According to r²SCAN, a neutral tin self-interstitial (Sn_i) in Ag6InSn intermetallic (#187) (calculated in a cell of 24 atoms) has a greatest distance moved by any host atom of 2.159 Å.
At the r²SCAN level, a neutral yttrium self-interstitial (Y_i) in YRuIn5 intermetallic (#123) (calculated in a cell of 28 atoms) shows a greatest distance moved by any host atom of 0.311 Å.
At the r²SCAN level, a neutral O interstitial in Mg7Au (Fm-3m) (64-atom cell) shows a greatest distance moved by any host atom of 0.057 Å.
At the r²SCAN level, a neutral titanium self-interstitial (Ti_i) in HfTiSi (hafnium titanium silicide) (#62) (calculated in a cell of 24 atoms) shows a greatest distance moved by any host atom of 0.470 Å.
According to r²SCAN, a neutral phosphorus self-interstitial (P_i) in CrPO4F (#15) (calculated in a cell of 28 atoms) has a greatest distance moved by any host atom of 2.967 Å.
At the r²SCAN level, a neutral Ca interstitial in Ca3Mg4 (P63/m) (28-atom cell) shows a greatest distance moved by any host atom of 3.425 Å.
At the r²SCAN+D3(BJ) level, a neutral S interstitial in HfSnS4 (C2/m) (36-atom cell) shows a greatest distance moved by any host atom of 1.067 Å.
At the r²SCAN+D3(BJ) level, a neutral Zr interstitial in ZrTi4S10 (P-3m1) (45-atom cell) (remark: doubtful: the cell, or its vacuum, may be too small for this result) shows a greatest distance moved by any host atom of 1.012 Å.
At the r²SCAN level, a neutral hydrogen interstitial (H_i) in Ti2Ir9Ni intermetallic (#123) (calculated in a cell of 48 atoms) shows a greatest distance moved by any host atom of 0.090 Å.
According to r²SCAN, a neutral antimony self-interstitial (Sb_i) in In5Al3As6Sb2 (#1) (calculated in a cell of 32 atoms) (remark: doubtful: the cell, or its vacuum, may be too small for this result) has a greatest distance moved by any host atom of 1.456 Å.
According to r²SCAN, a neutral oxygen self-interstitial (O_i) in CoCrFeO4 (cobalt chromium iron oxide) (#74) (calculated in a cell of 28 atoms) (remark: not the ground state) has a greatest distance moved by any host atom of 0.761 Å.
According to r²SCAN+D3(BJ), a neutral H interstitial in W2TiMoS8 (P3m1) (48-atom cell) has a greatest distance moved by any host atom of 0.144 Å.